First-principles data

PBE0-D3(BJ)//ωB97X-D3(BJ) run on gas-phase ion-pair formation e⁻ + BMe2(acac) → BMe2⁺ + acac⁻ + e⁻, acac: acetylacetonato (remark: not checked against measurements) finished: thermodynamic threshold energy at 0 K = 8.87 eV
ωB97M-V//ωB97X-D3(BJ) run on the gas-phase dissociative ionization e⁻ + Te(NH2)(NEt2) → Te(NEt2) + NH2⁺ + 2 e⁻ (remark: not checked against measurements) finished: thermodynamic threshold energy at 0 K = 13.30 eV
PBE0-D3(BJ)//ωB97X-D3(BJ) run on gas-phase ion-pair formation e⁻ + InCl2(iPr-amd) → InCl2⁻ + iPr-amd⁺ (rearranged) + e⁻, iPr-amd: N,N'-diisopropylacetamidinato (remark: not checked against measurements) finished: thermodynamic threshold energy at 0 K = 5.89 eV
ωB97M-V//ωB97X-D3(BJ) run on the gas-phase ion-pair formation e⁻ + Hf(NMe2)3(OSiH3) → Hf(NMe2)2(OSiH3)⁺ + NMe2⁻ + e⁻ (remark: not checked against measurements) finished: thermodynamic threshold energy at 0 K = 9.31 eV
B2GP-PLYP-D3(BJ)//ωB97X-D3(BJ) run on gas-phase dissociative electron attachment e⁻ + ScH(NMe2)2 → Sc(NMe2)2 + H⁻ (remark: not checked against measurements) finished: thermodynamic threshold energy at 0 K = 2.62 eV
PBE0-D3(BJ)//ωB97X-D3(BJ) run on the gas-phase ion-pair formation e⁻ + FeCp(SiH3)(CO) → Fe(SiH3)(CO)⁺ (rearranged) + Cp⁻ + e⁻ (remark: not checked against measurements; a ground state's spin is unsure) finished: thermodynamic threshold energy at 0 K = 9.03 eV
CCSD(T)//ωB97X-D3(BJ) run on gas-phase dissociative electron attachment e⁻ + SbH(NEtMe)2 → Sb(NEtMe)2⁻ + H (remark: not checked against measurements) finished: thermodynamic threshold energy at 0 K = 1.57 eV
CCSD(T)//ωB97X-D3(BJ) run on gas-phase dissociative electron attachment e⁻ + SbCl2(NEtMe) → SbCl2 + NEtMe⁻ (remark: not checked against measurements) finished: thermodynamic threshold energy at 0 K = 1.84 eV
r2SCAN-D4//ωB97X-D3(BJ) run on the gas-phase ion-pair formation e⁻ + Co(CO)2(NO)(SMe2) → Co(CO)2(NO)⁻ + Me2S⁺ + e⁻ (remark: not checked against measurements) finished: thermodynamic threshold energy at 0 K = 7.73 eV
r2SCAN-D4//ωB97X-D3(BJ) run on the gas-phase ion-pair formation e⁻ + As(OH)(OiPr)2 → As(OiPr)2⁺ + OH⁻ + e⁻ (remark: not checked against measurements) finished: thermodynamic threshold energy at 0 K = 8.70 eV
PBE0-D3(BJ)//ωB97X-D3(BJ) run on gas-phase dissociative electron attachment e⁻ + NiH(iPr-amd) → Ni(iPr-amd)⁻ (rearranged) + H, iPr-amd: N,N'-diisopropylacetamidinato (remark: not checked against measurements; lacks the spin-orbit correction) finished: thermodynamic threshold energy at 0 K = 2.11 eV
CCSD(T)//ωB97X-D3(BJ) run on gas-phase dissociative electron attachment e⁻ + GaF3(SMe2) → GaF2(SMe2) + F⁻ (remark: not checked against measurements) finished: thermodynamic threshold energy at 0 K = 2.31 eV